Computed values

At the optB86b-vdW level, a 6-layer stack of WS2 in AbA BcB AbA CaC BcB CaC stacking (sites lettered from the bottom, anions in capitals) (remark: not checked against measurements) shows an absolute VBM position (referenced to the vacuum above) of -5.258 eV and a conduction-band minimum (CBM) measured from the upper-surface vacuum level of -4.217 eV.
According to r²SCAN+rVV10, bilayer WSSe with the Se–Se interface (S–W–Se/Se–W–S) and AbA BcB stacking (under a vertical pressure of 1 GPa, sites lettered from the bottom, anions in capitals) (remark: not checked against measurements) has a vacuum-aligned VBM at Γ (upper-side vacuum) of -5.815 eV, a VBM weight on layer 1 from the bottom of 45 %, a VBM weight on layer 2 from the bottom of 55 %, a conduction band edge at a fraction 0.55 of the path from Γ to K with respect to the vacuum level above the slab of -4.262 eV, a CBM weight on layer 1 from the bottom of 58 % and a CBM weight on layer 2 from the bottom of 42 %.
According to optB86b-vdW, a bilayer of GaSe-type GaInS2 (S-In-Ga-S from the bottom) on HfSe2 in AbC BccB stacking (sites lettered from the bottom, anions in capitals, strained to a common lattice) (remark: not checked against measurements) has an absolute VBM position (referenced to the vacuum above) of -5.320 eV and a conduction-band minimum (CBM) measured from the upper-surface vacuum level of -4.850 eV.
At the HSE06 on r²SCAN+rVV10 geometries level, a bilayer of BiTeI (Te-Bi-I from the bottom) on BiTeI (I-Bi-Te from the bottom) in AcB CaB stacking (sites lettered from the bottom, anions in capitals) (remark: not checked against measurements) shows a vacuum-aligned VBM at Γ (upper-side vacuum) of -6.009 eV, a VBM weight on layer 1 from the bottom of 50 %, a VBM weight on layer 2 from the bottom of 50 %, a vacuum-aligned CBM at the Gamma point (top-side vacuum reference) of -4.338 eV, a CBM weight on layer 1 from the bottom of 57 % and a CBM weight on layer 2 from the bottom of 43 %.
According to optB86b-vdW, AbC/AbC-stacked PtSSe over SnS2 (S, Pt and Se planes from the bottom up) (sites lettered from the bottom, anions in capitals, strained to a common lattice) (remark: not checked against measurements) has an absolute VBM position (referenced to the vacuum above) of -5.486 eV and a conduction-band minimum (CBM) measured from the upper-surface vacuum level of -4.769 eV.
According to LDA, a 5-layer stack of InSe in AbbA BccB CaaC AbbA CaaC stacking (sites lettered from the bottom, anions in capitals) (remark: not checked against measurements) has an absolute VBM position (referenced to the vacuum above) of -5.494 eV and a conduction-band minimum (CBM) measured from the upper-surface vacuum level of -4.909 eV.
According to rev-vdW-DF2 with spin-orbit coupling, a parallel heterobilayer of CdCl2 on GaSe with AbbA BcA stacking (sites lettered from the bottom, anions in capitals, strained to a common lattice) (remark: not checked against measurements) has an E_VBM − E_vac (top-side vacuum, k at 0.25 of Γ→K) of -5.910 eV, a VBM weight on layer 1 from the bottom of 97 %, a VBM weight on layer 2 from the bottom of 3 %, a vacuum-aligned CBM at the Gamma point (top-side vacuum reference) of -4.369 eV, a CBM weight on layer 1 from the bottom of 51 % and a CBM weight on layer 2 from the bottom of 49 %.
At the HSE06 on r²SCAN+rVV10 geometries level, a bilayer of HfSSe (S-Hf-Se from the bottom) on HfSSe (Se-Hf-S from the bottom) in AcB CbA stacking (sites lettered from the bottom, anions in capitals) (remark: not checked against measurements) shows a vacuum-aligned VBM at Γ (upper-side vacuum) of -6.354 eV, a VBM weight on layer 1 from the bottom of 50 %, a VBM weight on layer 2 from the bottom of 50 %, an E_CBM at M w.r.t. the vacuum above the top surface of -4.989 eV, a CBM weight on layer 1 from the bottom of 50 % and a CBM weight on layer 2 from the bottom of 50 %.